{"formula": "InGaZnO4 in the amorphous state", "case": "In atom (with a share of the trapped electrons; neighbours O at 2.15, 2.16, 2.19 and 2.20 Å; nearest metal Ga at 2.92 Å; 4.7 Å from the defect) at an O vacancy holding one H (charge -1; as H on metal; the missing O was bonded to 2 Ga and 1 Zn; nearest metals Ga at 1.9 Å, Zn at 2.5 Å, Ga at 2.9 Å, Ga at 3.1 Å and In at 3.6 Å)", "xc": "r²SCAN ΔSCF", "remark": "not checked against measurements; a learned potential made the glass; metals trap two of the electrons, and in HSE06 such forms are almost never as stable as charge +1; includes a lasting rearrangement of the glass; without the cell's charged background, about 0.2 eV higher per unit of positive charge", "In 3d core-level binding energy shift relative to the In average in the defect-free film [eV]": -0.19}